Calculated properties

wurtzite AlN with Ca on 8.33% of the cation sites and Zr on 8.33% of the cation sites ((0001) film at +1% biaxial strain, one quasi-random Al40Ca4Zr4N48 cell, single domain) was studied in DFT-PBEsol (remark: not checked against measurements), where its piezoelectric coefficient e33 equals 2.11 C/m2, its piezoelectric coefficient e31 equals -0.64 C/m2, its piezoelectric coefficient e15 equals -0.30 C/m2 and its effective thin-film piezoelectric coefficient e31,f equals -1.63 C/m2. The band of the Hf-O stretch of OH bonded to two Hf (mixed with the skeletal bend at Hf bonded to three Br and three O; one mode per cell) at the reacting site after the step O-H* + HfBr4 → O-HfBr3* + HBr on OH-covered monoclinic HfO2(-111) (2.3 terminal OH nm⁻², 2.3 bridging OH nm⁻²) (A_cell = 1.3 nm²) was studied in r2SCAN+rVV10 (remark: the product may have lower forms), where its average bond length for the stretching mode equals 2.142 Å and its longitudinal Cartesian force constant between the bonded atoms equals 6.5 eV/Å². Within r2SCAN on r2SCAN+rVV10 geometries, one Xe atom in amorphous silicon oxyfluoride (SiOF) whose F atomic fraction is 7% (represented by Si36F8O68) (bottleneck site of one supercell, within a ring formed by 11 Si and 11 O atoms, centred 1.55 Å from the closest atom of the undistorted network, shortest contact Xe···F = 2.80 Å) (remark: not checked against measurements; the glass is a bond-switching model) is found to have an E_a for permeation (highest transition state on the easiest route through the glass vs. the free gas) of 2.51 eV and a percolation barrier for diffusion through the glass, measured from the deepest site of 2.44 eV. platinum (111) surface, bare before adsorption, with 15.0 × 10¹⁴ H atoms/cm² adsorbed (A = 0.80 nm² per surface cell) was studied in rev-vdW-DF2//r2SCAN+rVV10 (remark: a rebuilt layer, which a real surface needn't reach; r2SCAN+rVV10 missed its lab check on level shifts; r2SCAN+rVV10's magnetism here may be an artefact), where its vacuum level relative to the Fermi level equals 5.14 eV and its change in work function from the unmodified surface equals -0.79 eV. the aqueous cleavage of the Si-N bond of Si(NHSiH3)3-NH2 (a cluster model of silicon nitride) by HF2⁻ with NH4⁺ (3 further explicit waters, etchant at 1 mol/L, its parts already together, associative path) was studied in ωB97M-V/SMD//B3LYP-D4 (remark: this method missed its lab check; ωB97M-V's Si-N barriers are far below those from measured etch rates), where its in vacuo electronic energy contribution to the free energy of activation at 25 °C equals -58.0 kJ mol⁻¹, its continuum solvation correction ΔΔG_solv to the free-energy barrier at 25 °C equals 6.8 kJ mol⁻¹, its contribution of the zero-point energy change to the free energy of activation at 25 °C equals 23.0 kJ mol⁻¹, its thermal enthalpy contribution to ΔG‡ at 25 °C equals -3.9 kJ mol⁻¹ and its entropic barrier −TΔS‡ at 25 °C equals 63.3 kJ mol⁻¹. the aqueous cleavage of the Si-C bond of Si(OH)3-CH2Cl (a cluster model of a low-k film, as made or after a plasma) by acid hydrolysis with H3O⁺ (3 more waters included explicitly, 1 mol dm⁻³ etchant, proceeds directly with no adduct) was studied in LC-ωPBE-D3(BJ)/SMD//B3LYP-D4 (remark: this method missed its lab check; probably too high, as the hydronium must stay beside the bond), where its reactant-complex free energy at 25 °C, referenced to the free reactants equals 30.5 kJ mol⁻¹, its Gibbs energy of the transition state relative to the separated reactants (Si-O forms, Si-C breaks and 2 H transfers, 25 °C) equals 201.0 kJ/mol and its Gibbs free energy of the product complex relative to the separated reactants at 25 °C equals -45.1 kJ mol⁻¹. Within PBEsol ΔSCF on r2SCAN+rVV10 geometries, a Cl atom (bonded to Mo) of intact adsorbed MoCl5 on adsorbate-free Ir(111) (surface coverage 0.98 nm⁻²) (remark: not checked against measurements; may be in another magnetic state; a charge-transfer final state, so the main line may lie higher) is found to have a Cl 2p3/2 binding energy shift relative to Cl bonded to H in gas-phase HCl (work function of the adsorbate-free surface added) of -4.33 eV. Within DFT-HSE06, Sr-doped monoclinic Hf0.25Zr0.75O2 (P21/c) with Sr on 3.12% of cation sites and charge-compensating vacancies on 1.56% of O sites (zero pressure, one Zr24Hf7SrO63 SQS) is found to have an average clamped static dielectric constant of 19.0, a lowest principal static κ at fixed strain of 16.1, a second-largest principal static permittivity at constant strain of 19.8 and a greatest principal value of the static relative permittivity tensor at zero strain change of 21.0.